According to HSE06-D3(BJ)//r2SCAN+rVV10 with a CCSD(T) cluster correction, the reaction O-MoCl4* + Si2H6 → O-MoHCl3* + SiH2(SiH3)Cl (ligand swap with a co-reactant; following O-H* + MoCl5 → O-MoCl4* + HCl; the grafted Mo is bonded to one O of the surface) on alpha-cristobalite SiO2 (101) surface, single silanol coverage 4.9 /nm² (1.63 nm² surface cell) (remark: not checked against measurements) has an energy barrier measured from the adsorbed state of 0.70 eV, a TS energy vs. separated reactants of 0.32 eV, a barrier for the back reaction of the adsorbed products of 1.05 eV and a maximum uphill energy along the full pathway through desorption, from any state to any later one of 0.70 eV.

At the rev-vdW-DF2//r2SCAN+rVV10 level, the reaction SnH4(g) → SnH3* + H* (dissociative adsorption) at the two atoms of one dimer (bare Si and bare Si) on clean silicon (001) surface with a 2×1 reconstruction (2.36 nm² surface cell) (remark: r2SCAN+rVV10 missed its lab check on barriers; a barrierless path may exist) shows an energy barrier measured from the adsorbed state of 0.04 eV, a TS energy vs. separated reactants of -0.57 eV and a reverse reaction barrier of 1.79 eV.